[PBEsol] LiGaS2 (space group Pmn21), (100) surface, 5.7 Å film: electron affinity χ = 3.94 eV
[PET-MAD-S 1.6 (machine-learned potential)] Sc2Ni2Sn (space group P4/mbm), (100) surface, 3.5 Å film: surface energy per unit area = 1.65 J m-2
[PBEsol] rhombohedral ordered Sn0.5Ge0.25Si0.25 (space group No. 160) (remark: without LO-TO splitting): highest phonon wavenumber at q = 0 (without LO–TO splitting) = 323 cm⁻¹
[LAK] tetragonal GeO8SiSnZr (space group No. 82) (remark: doubtful: it includes the strain energy of another functional's geometry): enthalpy of mixing ΔH_mix from the I-4 end members Zr2GeSiO8 and Sn2GeSiO8 = -6.877 meV atom⁻¹
[LDA] NaTl-type LiZn (space group Fd-3m), (111) surface, 7.0 Å film (remark: doubtful): density of states N(E) averaged over approximately E_F ± 0.2 eV = 0.489 states/eV per atom
[PET-MAD-S 1.6 (machine-learned potential)] Ti2CoNiSi8 (space group Cmmm), neutral Si-on-Ti antisite, 24-atom cell, from the pure elements: ΔE_f = 3.58 eV
[LDA] monoclinic Ge2Pb2ScTa (space group No. 5): density of states N(E) averaged over approximately E_F ± 0.4 eV = 0.487 states/eV per atom
[vdW-DF] WGeSi (space group I4mm), (110) surface, 11.5 Å film (remark: doubtful: it includes the strain energy of another functional's geometry): surface energy per unit area = 1.75 J m-2
[PBE] trigonal AgAl3Cu (11-20) (space group No. 156), thickness t = 4.3 Å: average nearest-neighbor distance ⟨d_NN⟩ = 2.583 Å, film thickness measured between the outermost atomic centers = 2.545 Å, minimum atomic pair distance r_min = 2.530 Å
[PBE] hexagonal BaS3Ta (10-10) (space group No. 194), thickness t = 11.8 Å (remark: doubtful): density of states N(E) averaged over approximately E_F ± 0.2 eV = 0.273 states/eV per atom
[PBE] rock-salt ZnO (space group Fm-3m), (001) surface, 8.5 Å film: surface energy per unit area = 0.60 J m-2
[LDA (VWN)] orthorhombic Mo3Ta2 (space group No. 69): theoretical VBM–CBM gap = 0.00 eV
[HSE06] GaAl4P5 (space group I-4m2), (100) surface, 7.8 Å film: theoretical minimum direct band gap = 2.523 eV
[PBE+D3(BJ)] trigonal S2SeSn2Te (space group No. 156), Sb-for-Te substitution, -2% biaxial strain in the (0001) plane (indexed on the ordered cell), 1 in 4: substitution energy = 0.08 eV
[PBE+D3(BJ)] rhombohedral BiCGaS (space group No. 160): volume = 22.1 Å3/atom
[PBEsol] trigonal CuFe5Se6 (space group No. 164): density of states N(E) averaged over approximately E_F ± 0.4 eV = 0.951 states/eV per atom, spin polarization near the Fermi level = -16.62 %, largest single-site spin moment (m_max) = 2.034 Bohr magnetons
[PBE] orthorhombic Mo5Ta (space group No. 65): volume = 16.1 Å3/atom
[r2SCAN] In2V2O3S3 (space group C2), Cl substituting for S (4-fold site), 16.7% Cl: density of states N(E) averaged over approximately E_F ± 0.4 eV = 0.237 states/eV per atom, spin polarization near the Fermi level = 78.64 %, total spin magnetic moment of the cell = 8.904 Bohr magnetons, largest single-site spin moment (m_max) = 1.589 Bohr magnetons
[PBE] orthorhombic Ge2LaTi (001) (space group No. 63), thickness t = 4.1 Å: density of states N(E) averaged over approximately E_F ± 0.2 eV = 1.317 states/eV per atom
[PET-OMat-S (machine-learned potential)] C (space group Fd-3m), Ge substituting for C, 1 in 54: substitution energy = 6.68 eV
[LDA] Mo2ReS8W, Nb-for-Mo substitution (site 2 of 2) in a sheet, 25% Nb-doped: density of states N(E) averaged over approximately E_F ± 0.4 eV = 0.128 states/eV per atom
[rev-vdW-DF2] trigonal Ge2S5Sc2 (space group No. 164), sheet, 2-layer stack: VBM depth below vacuum = 6.18 eV
[PBEsol] L12 In3Y (remark: doubtful): density of states N(E) averaged over approximately E_F ± 0.4 eV = 0.395 states/eV per atom
[PBE+D3(BJ)] monoclinic O4Pb3Sn (space group No. 6), sheet, 2-layer stack: average nearest-neighbor distance ⟨d_NN⟩ = 2.215 Å, thickness between the outermost atoms = 8.656 Å, mean interlayer distance = 5.886 Å
[PBEsol] monoclinic Cl6K5Rb (010) (space group No. 12), thickness t = 6.7 Å: average nearest-neighbor distance ⟨d_NN⟩ = 3.088 Å, film thickness measured between the outermost atomic centers = 4.445 Å, minimum atomic pair distance r_min = 3.069 Å
[PET-OMat-S (machine-learned potential)] rhombohedral AgAuSSe (space group No. 160): lowest optical phonon frequency at Γ (imaginary shown as negative) = 24.56 cm⁻¹
[PBEsol] monoclinic AlGa2InN8Sc4 (space group No. 10): volume = 10.7 Å3/atom
[LDA] tetragonal AlGaLi2Te4 (space group No. 82) (remark: doubtful: it includes the strain energy of another functional's geometry): enthalpy of mixing ΔH_mix from the I-42d end members LiGaTe2 and LiAlTe2 = 0.859 meV atom⁻¹
[vdW-DF-C09] orthorhombic In2O3 (100) (space group No. 60), thickness t = 11.9 Å: VBM depth below vacuum = 5.95 eV [experiment: In2O3 (Ia-3): ionisation energy 8.15 eV]
[HSEsol] orthorhombic ClCrO (space group No. 59), sheet, 3-layer stack: theoretical VBM–CBM gap = 3.21 eV [experiment: bulk ClCrO (Pmmn): band gap 2.8 eV (bulk)]
[r²SCAN+D3(BJ)] monoclinic ordered Mg0.2Zn0.8Te (space group No. 8), neutral Zn vacancy (site 3 of 4), 30-site supercell: theoretical energy of the lowest unoccupied state relative to the highest occupied state = 0.000 eV
[r2SCAN] cubic CTa2 (001) (space group No. 227), thickness t = 4.4 Å: density of states N(E) averaged over approximately E_F ± 0.2 eV = 0.586 states/eV per atom